According to SCAN+rVV10, tetragonal Ga₂Se₄Te (space group I4/m) (uniaxially strained by +2% along [001], zero transverse strain) has a direction-averaged hole mass m_h (harmonic mean) of 1.055 m_0, an energy relative to the unstrained structure of 2.869 meV/atom and a tension-positive uniaxial stress of 1.739 GPa.
At the r2SCAN+D3(BJ) level, triclinic Bi₂Sb₄Se₉ (space group P1̄) shows a direction-averaged hole mass m_h (harmonic mean) of 0.224 m_0.
At the TASK level, SiO2 (space group P6322) (-2.4% uniaxial strain along [0001]) (remark: doubtful) shows a direction-averaged hole mass m_h (harmonic mean) of 1.609 m_0.
At the r2SCAN+D3(BJ) level, triclinic C₄H₆Cl₁₀Ge₄ (space group P1̄) shows a direction-averaged hole mass m_h (harmonic mean) of 1.772 m_0.
According to rev-vdW-DF2, monoclinic C₂₀H₈N₂S₄ (space group P2₁) (1.5 GPa) (remark: doubtful) has a direction-averaged hole mass m_h (harmonic mean) of 6.847 m_0.
At the r2SCAN level, triclinic Mg₃Pb₂S₄Se₂Zn (space group P1) (+1.5% biaxial (001) strain at constant perpendicular cell length) shows a direction-averaged hole mass m_h (harmonic mean) of 1.431 m_0, an energy relative to the unstrained structure of 3.673 meV/atom and an average in-plane stress (tensile positive) of 1.518 GPa.
According to PBEsol, triclinic B₃CsS₅ (space group P1) (uniaxial strain ε = -1.5% along [100]) (remark: doubtful) has a direction-averaged hole mass m_h (harmonic mean) of 1.808 m_0.
According to rev-vdW-DF2+U, GeTiO3 (space group Pm-3m) (remark: doubtful) has a direction-averaged hole mass m_h (harmonic mean) of 1.496 m_0.
According to r2SCAN+rVV10, FeC4O4 (space group Ibam) (-2% uniaxial strain along [100]) has a direction-averaged hole mass m_h (harmonic mean) of 2.759 m_0, an energy relative to the unstrained structure of 0.751 meV/atom and a tension-positive uniaxial stress of -0.584 GPa.
According to LAK, monoclinic As₂Be (space group C2/c) (-0.8% (001) biaxial strain) has a direction-averaged hole mass m_h (harmonic mean) of 0.219 m_0.
According to LDA, monoclinic C₅H₃Cl₂HgI₂As (space group C2/c) has a direction-averaged hole mass m_h (harmonic mean) of 0.661 m_0.
At the AM05 level, NaLaTi2O6 (space group P4/mmm) (remark: doubtful) shows a direction-averaged hole mass m_h (harmonic mean) of 1.221 m_0.
At the PBEsol level, NaAgCrO4 (space group I-4) (remark: doubtful) shows a direction-averaged hole mass m_h (harmonic mean) of 7.740 m_0.
At the r2SCAN+rVV10 level, triclinic C₄H₅N₃O₂ (space group P1) (uniaxial strain ε = +1.5% along [100]) shows a direction-averaged hole mass m_h (harmonic mean) of 1.392 m_0.
According to SCAN, AgTaO3 (space group C2/m) has a direction-averaged hole mass m_h (harmonic mean) of 1.351 m_0.
At the r2SCAN+D3(BJ) level, monoclinic C₂H₆Zn (space group P2₁/c) (remark: doubtful) shows a direction-averaged hole mass m_h (harmonic mean) of 1.746 m_0.
According to r2SCAN, Tl3SO3F3 (space group R3) has a direction-averaged hole mass m_h (harmonic mean) of 2.134 m_0 and a median photon energy of the optical transitions of 6.786 eV.
At the r2SCAN level, Rb2KAu3Bi2 (space group R-3m) shows a direction-averaged hole mass m_h (harmonic mean) of 0.433 m_0.
At the PBEsol level, tetragonal Ba₂CdF₂Se₂ (space group P4̄m2) shows a direction-averaged hole mass m_h (harmonic mean) of 0.762 m_0, a Hill shear modulus of 24.84 GPa, an E_Hill of 63.94 GPa, an elastic constant C11 of 93.77 GPa and an elastic constant C12 of 25.60 GPa.
According to HSE06, tetragonal CuK₃S₂ (space group I4₁/amd) (remark: doubtful) has a direction-averaged hole mass m_h (harmonic mean) of 2.359 m_0.
According to r2SCAN, orthorhombic AsB₄NP₂ (space group Pmm2) has a direction-averaged hole mass m_h (harmonic mean) of 0.287 m_0.
According to PBEsol, BaScCuS3 (space group Cmcm) has a direction-averaged hole mass m_h (harmonic mean) of 0.546 m_0.
According to revTPSS, β-OPb (space group Pbcm) (+1.2% (100) biaxial strain) (remark: doubtful) has a direction-averaged hole mass m_h (harmonic mean) of 2.113 m_0.
At the r2SCAN level, monoclinic Si (space group C2/m) (+3.6% (010) biaxial strain) shows a direction-averaged hole mass m_h (harmonic mean) of 0.271 m_0, an energy relative to the unstrained structure of 32.88 meV/atom and an average in-plane stress (tensile positive) of 6.639 GPa. Experimentally, unstrained Si (Fd-3m) has a hole mass of 0.55 m_e.
At the r2SCAN+D3(BJ) level, AlGaS2 (space group Cm) shows a direction-averaged hole mass m_h (harmonic mean) of 0.577 m_0.
At the r2SCAN level, orthorhombic AuBaLaTe₃ (space group Cmcm) shows a direction-averaged hole mass m_h (harmonic mean) of 0.327 m_0.
At the SCAN+rVV10 level, tetragonal Ge₄N₈SiSn (space group I4̄) (remark: doubtful) shows a direction-averaged hole mass m_h (harmonic mean) of 1.476 m_0.
According to TASK, trigonal Cd₄Hg₂S₃Se₃ (space group P3m1) (same cell size and shape as Hg₂Zn₄S₃Se₃) has a direction-averaged hole mass m_h (harmonic mean) of 0.315 m_0.
At the r2SCAN level, ZnTe (space group Pnma) (at 0.5 GPa) shows a direction-averaged hole mass m_h (harmonic mean) of 0.321 m_0. Experimentally, ZnTe (phase not stated) at ambient pressure has a hole mass of 0.6 m_e (300 K, zincblende and wurtzite not distinguished).
According to r2SCAN, monoclinic Cs₂GeS₄SnSr (space group Cm) has a direction-averaged hole mass m_h (harmonic mean) of 0.598 m_0.
At the LDA level, tetragonal MoO₄Pb (space group I4₁/a) (16 GPa) shows a direction-averaged hole mass m_h (harmonic mean) of 0.834 m_0.
At the PBEsol level, SnCdSe2 (space group P3m1) (on the lattice of PbCdSe2) shows a direction-averaged hole mass m_h (harmonic mean) of 0.742 m_0.